## intermetallic AuAg (space group R-3m), (11-20) surface, 4.4-Å-thick slab
PBE+rVV10L results
remark: doubtful
electronic DOS in a window of about ±0.2 eV centered on the Fermi energy: 0.298 states/eV per atom

## AuCu3-type LaTl<sub>3</sub>
PBEsol results
volume: 27.5 Å³/atom

## TiAgZn<sub>3</sub>P<sub>4</sub> (titanium silver zinc phosphide) (space group P-43m), substitutional sulfur on the phosphorus site, substitution level 1/16
PBE results
remark: doubtful
electronic DOS in a window of about ±0.4 eV centered on the Fermi energy: 0.315 states/eV per atom

## alpha-aluminium oxide (space group R-3c)
BLYP results
remark: doubtful: it includes the strain energy of another functional's geometry
ΔE<sub>f</sub>: -3.27 eV per atom
experimental value: formation enthalpy -1675.7 kJ/mol (rhombohedral, 298 K)